First-principles data

We ran r2SCAN on the 193Ir Mössbauer spectrum of Mg11Ir4In9 [Cmmm] and found that its isomer shift (IS) at the Ir site relative to Ir metal is -0.31 mm/s. When the 193Ir Mössbauer spectrum of Y2RhIrGa [Imm2] is calculated with r2SCAN, the isomer shift (IS) at the Ir site relative to Ir metal is 1.36 mm/s. We ran r2SCAN on the 193Ir Mössbauer spectrum of Sc11Ir4In9 [Cmmm] and found that its isomer shift (IS) at the Ir site relative to Ir metal is 1.39 mm/s. When the 193Ir Mössbauer spectrum of IrSn₃Ge [No. 12] is calculated with r2SCAN, the isomer shift (IS) at the Ir site relative to Ir metal is -0.11 mm/s. We ran r2SCAN on the 193Ir Mössbauer spectrum of MnNiIrGa [I-4m2] and found that its isomer shift (IS) at the Ir site relative to Ir metal is 0.16 mm/s. When the 193Ir Mössbauer spectrum of La₅IrS₄ [No. 139] is calculated with r2SCAN+rVV10, the isomer shift (IS) at the Ir site relative to Ir metal is 3.58 mm/s. When the 193Ir Mössbauer spectrum of Sr₃Ir₂In₂ [No. 57] is calculated with r2SCAN, the isomer shift (IS) at the Ir site relative to Ir metal is 0.66 mm/s. We ran r2SCAN on the 193Ir Mössbauer spectrum of Sr4AlIrO8 [P21/c] and found that its isomer shift (IS) at the Ir site relative to Ir metal is -0.14 mm/s.